[HSE] amorphous indium zinc oxide (5:1 In:Zn) with one O replaced by Cl, O site originally coordinated by three In at 2.09, 2.10 and 2.16 Å, Fermi level at the CBM, relative to ½Cl₂ and ½O₂ (remark: a learned potential made the glass; not checked against measurements; one site in one model; may include the glass's own relaxation; includes a lasting rearrangement of the glass): formation energy (charge +1) = 1.17 eV